First-principles data

Ga3SbN3As in P3m1 by MACE-MPA-0 (machine-learned potential) (remark: without LO-TO splitting) -> ω_max(Γ) 619 1/cm
Ti₂TaPb in P4/mmm, #123 by PBEsol (remark: without LO-TO splitting) -> ω_max(Γ) 253 1/cm
KNaMgTe₂ in I4̄m2, #119 by LDA (remark: without LO-TO splitting) -> ω_max(Γ) 255 1/cm
Sc₂SbBi in P6₃/mmc, #194, at 1.5 GPa by PBEsol (remark: without LO-TO splitting) -> ω_max(Γ) 252 1/cm